Calculated properties

crystal	system	method	remark	result
the gas-phase reaction Rh(C5Me5)(cod) + NH3 → Rh(NH2)(cod) + C5Me5H	cod: 1,5-cyclooctadiene	r2SCAN-D4//PBE0-D3(BJ)	not checked against measurements; the saddle lies below the separated products; the barrier from the reactants' complex may be much higher	enthalpy of activation at 298 K (one step, relative to separated reactants) 154.7 kJ mol⁻¹
monoclinic P21/c Hf0.5Zr0.5O2 with 6.25% cation-site Eu doping and 1.56% of O sites vacant for charge compensation	relaxed lattice parameters and positions (zero stress), one Hf15Zr15Eu2O63 SQS, no configurational averaging	r2SCAN+rVV10	-	O effective coordination number 3.4; average length of bonds to O 2.138 Å
a-In-Ga-O (cation ratio In:Ga = 3:1)	O atom (bonded to 2 In and 1 Ga at 1.92 to 2.11 Å), no defects, quench #4	LAK on r2SCAN geometries	such values missed their lab check; a learned potential made the glass	¹⁷O quadrupole coupling C_Q (eQV_zz/h) 4.23 MHz
polar Pca2₁ HfO2 containing Sr on 3.12% of cation sites together with compensating O-site vacancies on 1.56% of O sites	(111) layer under equibiaxial strain of +2%, one Hf31SrO63 special quasi-random cell, domain-wall-free switching with interchange of spacer and polar sublayers	LDA	not checked against measurements; another path to the same state is lower	ferroelectric switching barrier 77.2 meV per formula unit